GGA-PBE predicts that AlGa5As6 in Cm, monoclinic has a calculated energy gap of 0.38 eV.